CaNi₃ZnAl [#187] was studied in DFT-r2SCAN, where its density equals 5.79 g/cm³, its energy above competing phases equals 32 meV/atom, its cohesive energy equals 3.87 eV/atom and its states at Fermi level equals 0.49 per eV per atom. Within DFT-r2SCAN, the (001) surface plane of Sr₈BiZr₇O₂₄ [#2] is found to have a surface energy of 1.1 J/m2. ordered Ag₂Cd₀.₇₅Zn₀.₂₅SiTe₂Se₂ [#5] was studied in r2SCAN+rVV10, where its volume equals 28 Å³/atom. Within DFT-r2SCAN, the (100) surface plane of thorium monophosphide (ThP) [#225] (remark: on (100), next to Th) is found to have a barrier to splitting adsorbed H2 in r2SCAN of 1.20 eV, a barrier to splitting gaseous H2 in r2SCAN of 1.064 eV, an energy of H2's fragments side by side in r2SCAN of 0.74 eV and a transition-state energy for splitting H2 in r2SCAN of 1.06 eV. YSiI [#164] was studied in r2SCAN+rVV10, where its net moment equals 0.0 μB/atom. Ti3Sn2O10 [Cmm2] was studied in DD-r2SCANH with spin-orbit coupling, where its theoretical band gap equals 3.8 eV. Within DFT-r2SCAN, MnNiP2 [Pmc21] is found to have a shear modulus of 98 GPa and a Young's modulus of 218 GPa. Within DFT-r2SCAN, ZrNb₃ [#71] is found to have a net moment of 0.0 μB/atom. Ag₂BeSiS₄ [#82] was studied in DFT-HSE06, where its net moment equals 0.0 μB/atom. Within r2SCAN+rVV10, TlSe-type thallium indium ditelluride is found to have an energy of formation of -0.5 eV/atom. La₂ZnO₄ [#64] (element: O, face: (1 0 1)) was studied in DFT-r2SCAN, where its energy of a vacancy of O in a face equals 4.58 eV. The (1̄32) surface plane of SrMg₈Hg₃S₁₂ [#1] was studied in DFT-r2SCAN, where its surface energy equals 0.5 J/m2. Within DFT-r2SCAN, ZnAlBS₄ [#82] is found to have a depth of the self-trapped hole's level of 0.92 eV and a hole self-trapping energy of 0.21 eV. Within r2SCAN+rVV10, AgSnSe2 [R-3m] is found to have a net moment of 0.0 μB/atom. Within DFT-r2SCAN, a dilute Bi solute in Zr2CN [R-3m] is found to have a heat of solution of Bi of 4.87 eV, a heat of solution of Bi at saturation of 4.87 eV and a change of volume by one atom of Bi of 8.5 Å³. Sc₆In₂O [#225] was studied in r2SCAN+rVV10, where its shear modulus equals 44 GPa and its Young's modulus equals 113 GPa. DyRh₂Ge₂ [#139] was studied in DFT-r2SCAN, where its bulk modulus equals 148 GPa. Within r2SCAN, with faces that a learned potential relaxed and DFT didn't, MgCoNi [#38] is found to have a formation energy of a 5 nm particle, from slabs that a learned potential relaxed and DFT didn't of 0.115 eV per atom. Within TASK, sodalite-type tetracalcium trialuminate is found to have a theoretical excess of the least direct gap over the band gap in TASK of 0.02 eV. orthorhombic calcium metagermanate perovskite was studied in DFT-HSE06, where its theoretical least direct gap equals 3.98 eV, its theoretical band gap with spin-orbit coupling equals 3.91 eV, its density equals 5.17 g/cm³ and its energy above competing phases equals 95 meV/atom. Measurements on it find a density of 5.17 g/cm³ (perovskite). KDyTe₂ [#166] was studied in HSE06+D3, where its density equals 5.73 g/cm³ and its energy above competing phases equals -129 meV/atom. Within DFT-r2SCAN, FeCo₃Ge [#166] is found to have a shear modulus of 97 GPa and a Young's modulus of 252 GPa. Within r2SCAN, harmonic, ZrNiAu [#107] is found to have a lowest optical phonon at Γ (negative if imaginary) by r2SCAN of 124 cm⁻¹, a highest phonon at Γ without the LO shift by r2SCAN of 208 cm⁻¹, a lowest phonon among the waves that double the cell (negative if imaginary) by r2SCAN of 44 cm⁻¹, a most imaginary phonon (negative, or 0 if there is none) by r2SCAN of 0 cm⁻¹, a top of the phonon spectrum by r2SCAN of 235 cm⁻¹ and a mean phonon frequency by r2SCAN of 133 cm⁻¹. NbSi₇O₁₆ [#1] was studied in DFT-r2SCAN, where its volume equals 16 Å³/atom.